DFT results

compound, space group, method, remark, result
Na4ZnFeO6, C2, HSE06, -, largest sphere-integrated Fe moment magnitude 2.75 μ_B; largest sphere-integrated O moment magnitude 0.31 μ_B; largest sphere-integrated Zn moment magnitude 0.11 μ_B
AgInSiS4, No. 82, r²SCAN, -, ab-plane hole mass 1.6 m_0; hole eff. mass (c direction) 0.99 m_0
TiPd5Au6, No. 65, r²SCAN, -, unscreened free-electron (Drude) plasma energy 3.88 eV; lowest bare plasma energy over all polarisations 3.30 eV; lowest volume plasmon energy Ep 22.19 eV; −ε′/ε″ (633 nm) 0.36; percentage of solar radiation absorbed by an opaque slab 33 %; luminous transmittance of a 10 nm thick film 19 %
C12H10O4PbS2, C2/c, r²SCAN+rVV10, -, Pb 6s orbital occupancy per atom 1.9; normalized first moment of the occupied Pb 6s projected density of states about the VBM -6.25 eV; Pb 6p orbital occupancy per atom 1.2; normalized first moment of the occupied Pb 6p projected density of states about the VBM -3.08 eV; H 1s orbital occupancy per atom 0.6; normalized first moment of the occupied H 1s projected density of states about the VBM -6.09 eV
CsAgCl2, No. 129, r²SCAN+rVV10, -, bulk modulus K 22 GPa
Sc4Pd2CuAu, No. 166, r²SCAN, -, average Sc Bader charge 1.59 e; average Pd Bader charge -1.68 e; average Cu Bader charge -1.23 e; average Au Bader charge -1.78 e
VRhPt2, No. 123, r²SCAN, -, saturation magnetic polarisation Js 0.14 T; spin polarization at EF 42 %
NaLiHfF6, No. 163, r²SCAN, -, shortest Hf–F distance 2.00 angstrom; shortest Li–F distance 2.03 angstrom; shortest Na–F distance 2.32 angstrom
Li2Mn5(PO4)4, No. 2, r²SCAN+U, -, magnetic moment per atom 0.19 Bohr magnetons per atom
CsSm2CuS4, Cmcm, HSE06, 4f levels left out, computed band gap 1.84 eV
La7NiRh4, No. 8, r²SCAN, -, shortest La–Ni distance 2.82 angstrom; shortest La–Rh distance 2.83 angstrom
Ca3Ta3WN8, No. 166, r²SCAN, -, volume per atom 12.5 Å³ per atom